| formula | symmetry | case | method | remark | result |
|---|---|---|---|---|---|
| Sr2TeI2 | C2/m | - | DD-r²SCANH | - | calculated bandgap 4.50 eV |
| Fe₄AsP₃Se₄ | P1, no. 1 | - | DFT-PBEsol | - | E_form -0.48 eV per atom |
| ordered CdS₀.₄Se₀.₆ | R3m, no. 160 | (11-20)-oriented surface, 8.5 Å thick film | vdW-DF3-opt2 | - | E_vac − E_CBM 4.62 eV |
| MoAl | Fd-3m | (110) surface, 8.7 Å film | DFT-r2SCAN | - | ⟨dNN⟩ 2.605 Å; geometric slab thickness excluding atomic radii 6.746 Å; minimum interatomic distance 2.578 Å |
| Pt₃Ag₅ | P4/mmm, no. 123 | neutral vacancy on the platinum sublattice (V_Pt) (next to 4 Ag and 8 Pt), 32 atoms per supercell | DFT-r2SCAN | - | electronic density of states near the Fermi level (within about 0.4 eV) 0.645 states/eV per atom |
| Ca2Cu7Al3 | P2/m | Si substituting for Al (next to 2 Al and 6 Cu), 1 in 6 | DFT-HSE06 | doubtful: it includes the strain energy of another functional's geometry | substitution energy E_sub -0.03 eV |
| UFeAs2 | P4/nmm | - | PBEsol+SOC | doubtful | electronic density of states near the Fermi level (within about 0.2 eV) 1.467 states/eV per atom; largest atomic spin magnetic moment 0.085 μ_B; maximum absolute site-resolved orbital moment m_orb 0.119 μ_B |
| Rh2Co3Ni | P3m1 | (11-20) surface, 7.7 Å film | DFT-r2SCAN | doubtful: it includes the strain energy of another functional's geometry | specific surface energy 2.34 J/m^2 |
| Mn₂CoB₂ | Cmmm, no. 65 | aluminum substitutional on cobalt (Al_Co), substitution level 1/6 | DFT-HSE06 | - | substitution energy E_sub -0.01 eV |
| ordered Mg₀.₂Cd₀.₄Hg₀.₄S | I-4m2, no. 119 | antimony substitutional on magnesium (Sb_Mg), substitution level 1/5 | DFT-r2SCAN | - | a 4.183 Å; c 29.23 Å; mean dopant-site bond length (CN = 4) 2.658 Å; lattice volume change on a per-atom basis 2.052 % |
| Ba₄SnP | P4/mmm, no. 123 | - | MACE-MPA-0 (machine-learned potential) | without LO-TO splitting | top zone-centre optical mode 118 cm^-1 |
| Mg2VBr6 | C2/m | sheet, 1 layer | HSE06+D3(BJ) | - | valence band maximum below the vacuum level 6.52 eV |
| Ti₅Ge | Cmmm, no. 65 | - | LDA+SOC | - | E_form -0.31 eV per atom |
| Fe2IrAl3 | P4/mmm | (110) surface, 4.1 Å film | DFT-HSE06 | doubtful | electronic density of states near the Fermi level (within about 0.2 eV) 0.245 states/eV per atom |
| HgCd₂ | I4/mmm, no. 139 | (001)-oriented surface, 13.0 Å thick film | TASK | - | calculated bandgap 0.00 eV |
| Ca₃ScNBiSb | C2/c, no. 15 | - | DFT-r2SCAN | - | volume 24.8 Å^3/atom |
| LaRuNiGa₂ | P4/nmm, no. 129 | (100)-oriented surface, 8.7 Å thick film | DFT-r2SCAN | - | work function Φ 3.84 eV |
| Hf6PdGa2 | P-62m | - | DFT-r2SCAN | - | electronic density of states near the Fermi level (within about 0.4 eV) 0.805 states/eV per atom |
| Zn₃Se₂Te | I-4m2, no. 119 | (100)-oriented surface, 4.1 Å thick film | N12 | - | calculated bandgap 2.17 eV |
| Ru₂PtCuAl₂ | Cmmm, no. 65 | neutral antisite ruthenium on the copper sublattice (Ru_Cu), vs. pure elements, 24 atoms/cell | rev-vdW-DF2 | doubtful: it includes the strain energy of another functional's geometry | ΔEf 0.58 eV |
| La₅Pb₂O₁₂ | C2/m, no. 12 | - | DFT-PBEsol | - | calculated bandgap 0.00 eV |
| α-Mg₂C₃ | - | (001)-oriented surface, 9.3 Å thick film | DFT-PBEsol | - | calculated Eg^dir 1.021 eV |
| La₃Ag₃In | P-1, no. 2 | - | DFT-PBEsol | doubtful: it relaxed to a cell whose proportions differ from the given one's by over 8% | bulk modulus K 57 GPa |
| Be₃CdZn₃S₇ | R3m, no. 160 | neutral vacancy on the zinc sublattice (V_Zn) (site 2 of 3), 42 atoms per supercell | PBEsol0 | doubtful: the moment doesn't fit the electron count, so bands are partly filled on this k-mesh | calculated max. energy gap near EF 2.889 eV; calculated energy gap between occupied and unoccupied states 0.000 eV; M_tot per cell 1 μ_B; largest atomic spin magnetic moment 0.451 μ_B |